the gas-phase silylation SiHCl3 + SiH4 → SiH3SiCl3 + H2 | ωB97X-D3(BJ) | activation entropy ΔS‡ at 298 K and 1 bar for the singlet pathway from isolated reactants: -138.7 J/(mol K) | ZPE contribution to ΔH‡ relative to the separated reactants on the singlet surface: 1.5 kJ mol⁻¹
the gas-phase protolysis WCl5 + (CH3)3CNH2 → W((CH3)3CNH)Cl4 + HCl | ωB97X-D3(BJ) | molar activation entropy from infinitely separated reactants along the doublet reaction path at 1 bar and 298 K: -178.9 J/(mol K) | zero-point energy of the doublet transition state relative to the separated reactants: -9.2 kJ mol⁻¹
gas-phase ligand exchange Ru(C2H5)Cp(CO)2 + AlH3 → RuHCp(CO)2 + AlH2(C2H5) | ωB97X-D3(BJ) | activation entropy ΔS‡ at 298 K and 1 bar for the singlet pathway from isolated reactants: -157.7 J/(mol K) | ZPE contribution to ΔH‡ relative to the separated reactants on the singlet surface: 5.3 kJ mol⁻¹
gas-phase reaction Ru(C2H5)Cp(CO)2 + Si(NH2)4 → Ru(NHSi(NH2)3)Cp(CO)2 + C2H6, second reactant: a molecular model of an amino group; surface modeled: silicon nitride | ωB97X-D3(BJ) (remark: another of the model's groups binds in the highest saddle, which may lie too low) | activation entropy ΔS‡ at 298 K and 1 bar for the singlet pathway from isolated reactants: -192.5 J/(mol K) | ZPE contribution to ΔH‡ relative to the separated reactants on the singlet surface: -6.5 kJ mol⁻¹